Relaxed structures from a DFT study of interstitial H near the interface of HfO2 on Si(001)

They can include metastable forms and reference structures, such as a clean host or a free molecule. Learned potentials proposed many of the starting structures, and made any amorphous part.

A periodic cell (H5Hf39O90Si104, net moment 1 μB), relaxed in HSE06:
238
Lattice="10.8885 0 0 0 10.8885 0 -0.3885 -0.5417 31.6355" pbc="T T T"
O 1.154 9.069 0.12
O 1.16 4.128 0.331
Si 0.151 10.351 0.341
H 2.715 0.375 0.361
Si 7.631 8.395 0.402
Si 5.359 10.719 0.449
Si 2.422 3.124 0.532
Si 5.833 4.964 0.733
Si 10.855 5.186 0.677
Si 2.362 8.139 0.706
Si 7.43 3.165 0.782
Si 1.664 1.024 1.269
Si 9.315 9.483 1.718
Si 6.519 1.329 1.884
Si 9.285 4.03 1.947
Si 6.695 6.789 1.901
Si 3.911 9.471 1.871
Si 3.977 4.112 1.956
Si 1.134 6.706 2.031
Si 8.001 -0.024 3.136
Si 2.572 -0.011 3.198
Si 5.263 8.097 3.223
Si 10.617 8.147 3.216
Si 5.207 2.658 3.307
Si 10.65 2.676 3.273
Si 2.585 5.419 3.321
Si 8.035 5.476 3.317
Si 1.138 9.527 4.527
Si 6.641 9.5 4.529
Si 3.863 1.315 4.647
Si 9.322 1.291 4.587
Si 1.192 4.018 4.592
Si 6.616 4.063 4.592
Si 3.906 6.801 4.649
Si 9.372 6.805 4.673
Si 5.279 -0.049 5.928
Si 10.687 -0.043 5.946
Si 7.977 2.69 5.938
Si 2.506 8.175 5.928
Si 2.517 2.679 5.988
Si 5.258 5.411 5.974
Si 10.745 5.412 5.961
Si 7.968 8.166 5.955
Si 1.149 1.319 7.312
Si 6.618 1.323 7.307
Si 3.892 4.049 7.332
Si 9.357 4.048 7.282
Si 1.195 6.785 7.325
Si 6.624 6.79 7.303
Si 3.898 9.499 7.282
Si 9.334 9.498 7.327
Si 2.54 -0.031 8.632
Si 8.003 5.425 8.623
Si 5.242 8.132 8.648
Si 7.976 -0.028 8.684
Si 5.26 2.681 8.675
Si 10.699 2.698 8.658
Si 2.546 5.42 8.695
Si 10.696 8.131 8.675
Si 3.871 1.316 10.017
Si 9.349 1.348 10.02
Si 1.167 4.043 10.038
Si 6.648 4.079 9.98
Si 3.925 6.775 10.043
Si 9.342 6.752 10.029
Si 1.2 9.499 9.997
Si 6.587 9.488 10.023
Si 10.746 -0.008 11.339
Si 8.007 2.749 11.346
Si 5.214 -0.04 11.382
Si 2.528 2.673 11.393
Si 5.295 5.395 11.377
Si 10.71 5.407 11.406
Si 2.551 8.148 11.367
Si 7.931 8.086 11.358
Si 6.571 1.425 12.62
Si 9.341 9.49 12.579
Si 3.925 4.029 12.716
Si 1.23 6.767 12.721
Si 1.181 1.322 12.791
Si 9.354 4.057 12.792
Si 6.613 6.727 12.802
Si 3.87 9.482 12.787
Si 7.977 0.042 13.797
Si 10.677 8.146 13.948
Si 5.26 2.694 14.119
Si 2.636 5.41 14.082
Si 5.208 8.081 14.134
Si 2.531 -0.033 14.185
Si -0.136 2.724 14.161
Si 7.986 5.371 14.197
Si 6.671 9.592 15.141
Si 9.232 1.314 15.287
Si 9.459 6.767 15.4
Si 1.108 9.413 15.417
Si 3.954 1.304 15.546
Si 1.303 4.091 15.501
Si 6.582 4.024 15.588
Si 3.912 6.715 15.619
Si 8.105 8.347 16.422
Si 10.317 10.597 16.548
Si 1.974 7.607 16.636
Si 5.542 -0.011 16.733
Si 0.326 5.861 16.7
Si 7.671 2.292 16.758
Si 2.905 2.963 16.871
Si 5.134 5.202 17.089
O 9.169 9.488 17.187
O 6.626 1.112 17.297
O 6.969 7.665 17.317
O 4.022 4.018 17.542
H 8.368 2.832 17.95
O 10.585 0.418 18.009
H 2.174 8.03 18.038
O 4.993 9.908 17.952
O -0.033 5.41 18.206
O 2.338 2.316 18.256
O 5.723 5.758 18.512
Hf 5.974 8.004 19.027
Hf 9.223 10.234 19.299
Hf 0.995 1.401 19.447
O 7.72 8.977 19.4
O 1.677 10.305 19.529
O 3.909 7.905 19.566
Hf 3.682 10.013 19.702
O 10.572 2.839 19.777
O 8.579 6.145 19.847
O 8.083 0.898 19.885
O 4.331 1.074 19.941
O 5.973 3.018 20.045
Hf 10.114 4.857 19.958
Hf 3.943 3.18 20.214
O 10.111 8.754 20.296
Hf 6.834 4.957 20.45
O 2.489 4.574 20.482
O 5.494 9.738 20.612
O 8.509 3.777 20.651
O 6.521 7.122 20.728
O 10.49 0.383 20.765
Hf 6.247 0.906 20.779
O 2.091 1.989 21.05
O 4.82 5.068 21.052
Hf 3.343 6.63 21.13
Hf 8.383 7.851 21.16
Hf 9.215 2.011 21.376
O 0.348 5.284 21.533
Hf 0.857 9.587 21.465
O 1.523 7.654 21.565
O 2.944 10.083 21.623
O 7.629 9.896 21.877
O 7.319 1.938 22.193
O 4.039 2.898 22.239
Hf 1.665 3.822 22.277
O 4.426 7.685 22.318
O 9.145 6.362 22.411
O -0.216 2.831 22.55
O 6.904 4.94 22.498
O 5.243 0.478 22.64
Hf 3.197 0.876 22.733
Hf 5.708 9.123 22.749
O 10.196 8.746 22.837
O 3.041 5.458 22.922
Hf 0.165 6.778 22.988
Hf 5.013 4.551 23.219
O 7.426 7.97 23.232
O 1.088 -0.232 23.255
O 9.248 0.772 23.383
O 2.043 2.269 23.668
Hf 8.63 9.767 23.701
Hf 7.849 6.017 24.013
Hf 0.218 1.492 24.083
Hf 6.781 1.5 24.104
O 0.877 5.061 24.053
O 1.641 7.751 24.333
O 5.938 3.245 24.415
O 6.697 10.369 24.409
O 3.32 -0.241 24.485
O 5.751 6.005 24.509
O 9.946 6.661 24.829
O 4.993 8.603 24.752
Hf 2.622 6.021 24.938
O 3.676 4.281 25.076
O 8.565 4.43 25.218
Hf 1.678 9.6 25.252
O 0.26 2.872 25.536
O 5.157 1.329 25.611
O 8.885 9.626 25.689
O 0.751 0.418 25.787
O 8.004 1.535 25.757
Hf 10.535 4.818 25.766
O 7.67 7.056 25.831
Hf 4.794 10.276 25.9
Hf 5.698 7.266 26.096
Hf 4.43 3.026 26.366
O 1.431 5.685 26.54
O 3.675 6.86 26.473
Hf 9.427 7.782 26.555
O 0.368 8.72 26.72
O 3.067 9.517 26.785
Hf 7.84 3.302 26.868
O 5.982 4.201 26.897
O 6.243 9.2 27.042
Hf 8.046 -0.125 27.304
O 2.553 2.711 27.314
Hf 0.522 1.846 27.354
O 9.817 3.412 27.364
O 9.917 6.009 27.507
O 9.856 0.512 27.847
O 4.532 0.32 27.949
O 7.152 1.709 28.029
Hf 2.365 6.694 28.105
O 6.141 6.743 28.114
O 8.923 8.916 28.187
O 1.462 0.24 28.55
Hf -0.035 9.729 28.649
O 4.772 2.961 28.746
O 7.855 4.337 28.747
O 3.715 5.318 28.663
Hf 3.151 9.955 28.813
Hf 5.885 4.893 28.887
Hf 10.137 4.651 29.026
O 1.681 8.482 28.983
O 0.581 3.004 29.077
Hf 2.553 3.655 29.122
O 6.969 -0.44 29.171
O 1.239 5.393 29.172
O 4.405 8.468 29.25
Hf 6.382 8.492 29.174
Hf 5.678 1.173 29.27
O 7.482 7.379 30.512
O 10.208 10.163 30.477
O 4.504 0.002 30.657
O 2.824 2.559 30.75
O 5.387 4.835 30.807
H 7.272 2.279 30.943
O 9.801 5.116 30.926
H 2.679 6.905 31.228
O 6.099 9.039 31.618

A periodic cell (H5Hf39O90Si104, charge -1), relaxed in HSE06:
238
Lattice="10.8885 0 0 0 10.8885 0 -0.3885 -0.5417 31.6355" pbc="T T T"
O 1.433 9.509 0.138
O 6.659 9.829 0.325
O 1.209 4.253 0.417
Si 0.211 10.569 0.404
Si 7.713 8.574 0.481
Si 5.676 0.19 0.714
Si 2.418 3.176 0.656
Si -0.006 5.312 0.672
Si 2.522 8.431 0.728
Si 5.946 5.018 0.762
Si 7.619 3.296 0.899
Si 1.247 1.418 1.742
Si 9.442 9.582 1.792
Si 1.23 6.905 1.943
Si 6.746 6.91 1.907
Si 4.043 9.756 1.906
Si 4.068 4.193 1.975
Si 9.388 4.216 2.081
Si 6.773 1.563 2.192
Si 2.602 0.151 3.237
Si 10.794 2.736 3.233
Si 5.341 8.278 3.234
Si 8.191 0.083 3.284
Si 2.662 5.573 3.271
Si 10.739 8.256 3.265
Si 5.291 2.833 3.441
Si 8.089 5.644 3.383
Si 1.284 4.145 4.572
Si 3.98 6.941 4.638
Si 1.239 9.64 4.588
Si 6.742 9.615 4.586
Si 3.925 1.441 4.701
Si 9.478 1.433 4.676
Si 6.695 4.234 4.689
Si 9.453 6.943 4.722
Si 5.349 0.058 5.961
Si 10.801 0.07 6.02
Si 2.587 2.821 6.019
Si 8.063 2.804 5.979
Si -0.07 5.502 5.967
Si 5.315 5.571 6.023
Si 2.587 8.271 5.968
Si 8.051 8.285 6.017
Si 6.69 1.43 7.335
Si 9.434 4.156 7.322
Si 1.259 6.873 7.346
Si 3.974 9.598 7.321
Si 1.246 1.443 7.364
Si 3.96 4.175 7.367
Si 6.694 6.914 7.358
Si 9.412 9.617 7.377
Si 2.615 0.065 8.671
Si 8.032 0.07 8.723
Si 5.32 2.78 8.697
Si 10.761 2.792 8.699
Si 2.596 5.513 8.733
Si 8.061 5.517 8.658
Si 5.304 8.236 8.701
Si 10.756 8.215 8.702
Si 6.704 4.163 10.01
Si 1.257 9.583 10.02
Si 3.938 1.409 10.05
Si 9.406 1.438 10.053
Si 1.223 4.13 10.08
Si 9.397 6.84 10.061
Si 3.978 6.861 10.077
Si 6.645 9.583 10.069
Si 5.262 0.044 11.419
Si -0.1 0.06 11.365
Si 2.575 2.745 11.428
Si 8.049 2.821 11.376
Si 5.335 5.462 11.406
Si 10.747 5.479 11.438
Si 2.591 8.219 11.394
Si 7.973 8.156 11.393
Si 9.38 9.558 12.608
Si 6.617 1.498 12.658
Si 1.271 6.827 12.747
Si 1.219 1.385 12.816
Si 3.971 4.09 12.754
Si 9.385 4.123 12.819
Si 6.649 6.785 12.833
Si 3.909 9.55 12.804
Si 8 0.091 13.83
Si 10.704 8.193 13.964
Si 2.658 5.453 14.114
Si 5.223 8.129 14.147
Si 2.565 0.019 14.202
Si 5.302 2.749 14.162
Si -0.12 2.774 14.178
Si 8.003 5.41 14.233
Si 6.684 9.627 15.159
Si 9.243 1.373 15.312
Si 9.485 6.804 15.412
Si 1.139 9.456 15.42
Si 1.318 4.117 15.522
Si 3.992 1.337 15.565
Si 3.93 6.766 15.639
Si 6.607 4.069 15.657
Si 8.108 8.363 16.423
Si 10.345 -0.248 16.527
Si 1.981 7.646 16.646
Si 0.338 5.885 16.719
Si 5.552 -0.008 16.77
Si 7.679 2.312 16.815
Si 2.914 2.968 16.882
Si 5.114 5.246 17.121
O 9.194 9.512 17.16
O 6.649 1.107 17.321
O 6.989 7.689 17.344
O 3.976 4.083 17.51
O 10.616 0.433 17.999
H 8.399 2.824 18.002
H 2.163 8.087 18.044
O 4.99 9.891 17.981
O 2.388 2.23 18.239
O -0.046 5.41 18.217
O 5.654 5.849 18.553
Hf 5.956 7.934 19.062
Hf 9.283 10.171 19.239
O 7.716 8.966 19.425
Hf 1.041 1.366 19.464
O 1.672 10.249 19.482
O 3.831 7.792 19.576
O 5.963 3.267 19.687
Hf 3.634 9.916 19.702
O 10.604 2.804 19.797
O 8.512 6.121 19.805
O 8.113 0.798 19.865
Hf 10.056 4.802 19.932
O 4.527 0.915 20.074
O 10.157 8.663 20.179
Hf 4.109 3.07 20.298
O 2.539 4.398 20.467
Hf 6.796 4.921 20.495
O 5.419 9.438 20.592
O 10.507 0.314 20.739
O 8.48 3.721 20.654
Hf 6.376 0.389 20.858
O 6.505 7.147 20.893
O 2.209 1.893 21.041
Hf 3.21 6.412 21.062
Hf 8.476 7.778 21.143
O 4.81 4.976 21.17
Hf 9.161 1.936 21.339
Hf 0.828 9.481 21.45
O 0.36 5.197 21.454
O 1.465 7.542 21.567
O 2.878 10.06 21.62
O 7.578 9.777 21.86
O 7.2 1.8 22.087
Hf 1.575 3.668 22.222
O 4.373 2.639 22.295
O 4.208 7.441 22.328
O 9.093 6.191 22.36
O -0.268 2.715 22.519
O 6.884 4.772 22.55
Hf 5.651 8.662 22.619
O 5.362 -0.006 22.71
O 10.027 8.552 22.658
Hf 3.38 0.784 22.782
O 2.982 5.181 22.919
Hf 0.116 6.628 22.991
O 9.165 0.681 23.253
O 7.468 7.907 23.311
O 0.783 10.338 23.313
Hf 5.012 4.38 23.351
O 2 2.063 23.559
Hf 8.637 9.666 23.675
Hf 0.166 1.32 24.032
Hf 6.737 1.467 24.04
O 0.772 4.888 23.988
Hf 7.787 5.931 24.004
O 3.099 10.359 24.323
O 1.535 7.52 24.351
O 5.67 5.972 24.455
O 5.074 8.523 24.609
O 6.235 3.252 24.658
O 9.867 6.579 24.808
O 6.821 -0.389 24.86
O 4.738 1.311 24.881
Hf 2.579 5.727 24.935
O 3.699 4.022 25.092
O 8.52 4.399 25.146
Hf 1.508 9.394 25.218
O 0.2 2.737 25.452
O 8.181 1.6 25.58
O 8.993 9.448 25.598
Hf 4.692 10.269 25.597
O 0.649 0.281 25.745
Hf 10.446 4.649 25.735
O 7.555 6.879 25.91
Hf 5.588 7.21 26.123
O 3.601 6.642 26.437
Hf 4.388 2.649 26.505
O 1.334 5.453 26.472
O 3.037 9.251 26.537
Hf 9.35 7.6 26.576
Hf 7.567 3.315 26.654
Hf 7.769 -0.082 26.833
O 5.698 4.237 26.914
O 0.263 8.57 26.905
O 6.137 9.135 26.91
O 6.404 1.663 27.249
O 4.205 0.456 27.324
Hf 0.352 1.745 27.276
O 2.386 2.599 27.296
O 9.65 3.281 27.265
O 9.841 5.846 27.486
O 9.592 0.428 27.717
Hf 2.212 6.462 28.067
O 5.903 6.819 28.231
O 8.671 8.726 28.16
O 1.2 0.064 28.373
Hf 2.951 9.89 28.46
O 7.68 4.206 28.617
Hf 10.474 9.782 28.618
O 7.027 -0.216 28.816
O 4.575 2.824 28.765
O 3.561 5.199 28.787
Hf 5.713 4.854 28.865
Hf 9.977 4.447 28.993
O 1.981 8.219 28.977
Hf 6.582 8.651 29.005
Hf 5.264 0.853 29.099
O 0.397 2.802 29.061
Hf 2.417 3.465 29.142
O 1.069 5.178 29.116
O 4.759 9.461 29.279
H 3.376 0.541 29.533
O 10.157 10.232 30.529
O 7.494 7.664 30.555
O 2.683 2.494 30.833
O 5.452 4.816 30.823
O 9.751 5.038 30.896
O 5.163 0.64 31.091
H 7.603 2.342 31.147
H 2.814 7.173 31.254

A periodic cell (H4Hf39O90Si104), relaxed in r2SCAN:
237
Lattice="10.8885 0 0 0 10.8885 0 -0.3885 -0.5417 31.6355" pbc="T T T"
O 1.43 9.466 0.078
O 1.3 4.236 0.248
Si 7.732 8.534 0.384
Si 0.212 10.528 0.401
Si 5.668 0.128 0.571
Si 2.43 3.069 0.56
Si 0.057 5.251 0.628
Si 5.959 4.982 0.74
Si 2.525 8.38 0.668
Si 7.647 3.252 0.818
Si 1.256 1.37 1.722
Si 9.432 9.532 1.754
Si 4.075 9.694 1.832
Si 4.071 4.112 1.895
Si 1.256 6.851 1.905
Si 6.769 6.887 1.857
Si 9.433 4.146 2.017
Si 6.798 1.476 2.068
Si 8.192 0.035 3.243
Si 2.643 0.099 3.186
Si 10.812 2.684 3.215
Si 2.686 5.504 3.22
Si 5.364 8.236 3.196
Si 10.748 8.199 3.22
Si 5.319 2.752 3.349
Si 8.132 5.598 3.315
Si 1.303 4.101 4.546
Si 1.261 9.591 4.537
Si 9.488 1.38 4.644
Si 6.718 4.176 4.61
Si 4 6.882 4.59
Si 6.754 9.572 4.56
Si 3.957 1.394 4.657
Si 9.473 6.889 4.689
Si 5.367 0.017 5.941
Si 8.078 2.765 5.942
Si -0.049 5.46 5.946
Si 2.607 8.22 5.926
Si -0.065 0.022 5.983
Si 2.615 2.773 5.984
Si 5.345 5.514 5.971
Si 8.071 8.238 5.986
Si 1.265 1.401 7.335
Si 6.709 1.395 7.313
Si 3.985 4.134 7.336
Si 9.449 4.115 7.298
Si 1.279 6.836 7.324
Si 6.712 6.865 7.326
Si 3.987 9.553 7.294
Si 9.434 9.574 7.35
Si 8.08 5.479 8.643
Si 2.631 0.026 8.654
Si 8.056 0.035 8.702
Si 5.341 2.746 8.682
Si -0.106 2.755 8.679
Si 2.622 5.477 8.712
Si 5.322 8.194 8.677
Si 10.778 8.18 8.687
Si 3.954 1.377 10.038
Si 9.425 1.406 10.043
Si 6.721 4.131 10.005
Si 1.274 9.551 10.014
Si 1.243 4.099 10.065
Si 3.996 6.829 10.067
Si 9.415 6.808 10.05
Si 6.663 9.549 10.051
Si -0.08 0.034 11.364
Si 5.282 0.016 11.412
Si 2.596 2.719 11.425
Si 8.069 2.791 11.376
Si 5.354 5.435 11.406
Si -0.12 5.452 11.434
Si 7.993 8.129 11.387
Si 2.611 8.191 11.394
Si 9.396 9.536 12.61
Si 6.63 1.473 12.664
Si 1.238 1.365 12.82
Si 3.987 4.069 12.764
Si 9.405 4.101 12.823
Si 1.287 6.804 12.756
Si 6.667 6.763 12.835
Si 3.927 9.529 12.808
Si 8.016 0.07 13.842
Si -0.167 8.179 13.976
Si 2.677 5.434 14.135
Si 2.585 0.004 14.215
Si 5.318 2.731 14.181
Si -0.098 2.757 14.192
Si 8.022 5.391 14.243
Si 5.244 8.11 14.158
Si 6.699 9.611 15.177
Si 9.257 1.36 15.324
Si 9.499 6.792 15.428
Si 1.155 9.448 15.439
Si 4.004 1.325 15.598
Si 1.334 4.1 15.555
Si 6.626 4.055 15.681
Si 3.948 6.759 15.665
Si 8.126 8.351 16.447
Si 10.362 -0.251 16.545
Si 0.355 5.883 16.738
Si 1.999 7.645 16.676
Si 5.572 -0.021 16.794
Si 7.7 2.298 16.842
Si 2.937 2.964 16.927
Si 5.137 5.243 17.152
O 9.206 9.51 17.189
O 6.673 1.087 17.365
O 7.01 7.677 17.382
O 4.002 4.079 17.574
O 10.619 0.455 18.018
H 8.425 2.816 18.029
O 5.008 9.874 18.015
H 2.164 8.094 18.076
O -0.036 5.424 18.245
O 2.432 2.251 18.32
O 5.674 5.85 18.595
Hf 5.948 7.96 19.07
Hf 9.266 10.202 19.252
O 7.689 9.011 19.447
Hf 1.023 1.384 19.485
O 1.655 10.261 19.515
O 3.827 7.803 19.606
O 5.954 3.257 19.725
Hf 3.62 9.93 19.711
O 10.593 2.827 19.823
O 8.502 6.158 19.822
O 8.098 0.837 19.885
Hf 10.044 4.829 19.945
O 4.492 0.934 20.085
O 10.14 8.686 20.188
Hf 4.074 3.085 20.276
O 2.508 4.42 20.482
Hf 6.773 4.947 20.491
O 5.393 9.475 20.633
O 8.459 3.753 20.675
O 10.489 0.337 20.769
Hf 6.355 0.438 20.868
O 6.485 7.185 20.919
O 2.177 1.896 21.082
Hf 3.198 6.439 21.074
Hf 8.455 7.806 21.149
O 4.788 5.004 21.17
Hf 9.142 1.97 21.36
O 0.334 5.225 21.476
Hf 0.814 9.508 21.459
O 1.448 7.567 21.584
O 2.868 10.067 21.648
O 7.551 9.824 21.885
O 7.177 1.845 22.107
Hf 1.561 3.693 22.236
O 4.338 2.673 22.304
O 9.066 6.228 22.39
O 4.189 7.465 22.369
O 10.603 2.751 22.55
O 6.858 4.824 22.563
Hf 5.624 8.707 22.641
O 10.011 8.591 22.672
O 5.337 0.057 22.75
Hf 3.346 0.814 22.78
O 2.966 5.208 22.934
Hf 0.093 6.659 22.999
O 9.146 0.718 23.271
Hf 4.994 4.414 23.348
O 7.435 7.952 23.349
O 0.776 10.371 23.343
O 1.987 2.095 23.598
Hf 8.626 9.7 23.677
O 0.75 4.929 24.002
Hf 7.748 5.98 24.021
Hf 0.146 1.361 24.055
Hf 6.716 1.495 24.053
O 1.521 7.565 24.367
O 3.094 10.409 24.373
O 5.633 6.013 24.488
O 6.227 3.289 24.66
O 5.049 8.59 24.659
O 9.85 6.637 24.832
O 6.796 -0.357 24.902
Hf 2.568 5.774 24.937
O 4.729 1.359 24.98
O 3.669 4.056 25.115
O 8.495 4.451 25.161
Hf 1.486 9.441 25.205
O 0.191 2.785 25.466
O 8.178 1.629 25.593
O 8.998 9.498 25.609
Hf 10.427 4.698 25.74
Hf 4.688 10.326 25.66
O 0.649 0.323 25.788
O 7.527 6.935 25.953
Hf 5.563 7.268 26.155
Hf 4.345 2.73 26.535
O 1.318 5.478 26.476
O 3.592 6.664 26.459
Hf 7.555 3.346 26.645
Hf 9.336 7.641 26.597
O 3.028 9.255 26.563
Hf 7.779 -0.076 26.839
O 5.686 4.286 26.919
O 0.252 8.628 26.954
O 6.102 9.225 26.989
O 6.399 1.671 27.27
Hf 0.33 1.804 27.287
O 2.348 2.668 27.336
O 9.623 3.313 27.262
O 4.094 0.536 27.474
O 9.826 5.893 27.501
O 9.594 0.486 27.736
Hf 2.199 6.444 28.076
O 8.618 8.808 28.161
O 5.843 6.915 28.29
Hf 2.887 9.842 28.431
O 1.236 0.109 28.474
O 7.669 4.253 28.615
Hf 10.443 9.837 28.633
O 4.584 2.857 28.784
O 3.544 5.199 28.806
O 7.073 -0.15 28.888
Hf 5.706 4.916 28.87
Hf 9.928 4.479 28.999
O 1.999 8.195 28.997
Hf 5.363 0.909 29.056
O 0.345 2.828 29.082
O 1.038 5.197 29.133
Hf 6.565 8.716 29.111
Hf 2.365 3.482 29.186
O 4.69 9.643 29.295
O 7.593 7.562 30.476
O 10.122 10.235 30.539
O 2.64 2.245 30.715
O 5.449 4.831 30.81
O 9.736 5.033 30.903
O 4.985 0.654 31.02
H 7.586 2.33 31.038
H 2.81 7.116 31.191
O 6.278 9.259 31.602
